Simulation summary

ScAlN2 (space group P4/mmm) | DFT (PBEsol) (remark: doubtful) | static dielectric constant ε_0 68.3